Computed values

InOCl (R3m) by r²SCAN+rVV10 -> net magnetic moment μ 0.00 μB/atom
CoB2 (Pnma) by r²SCAN -> formation energy per atom 0.07 eV atom⁻¹
ZrNiSn half-Heusler by the study of doping limits (r²SCAN, against HSE06's band edges) -> p-type doping limit above the VBM -0.47 eV, n-type doping limit (E_CBM − EF) -1.02 eV
Fe14Si4Te5 (Cmmm) by r²SCAN -> net magnetic moment μ 0.00 μB/atom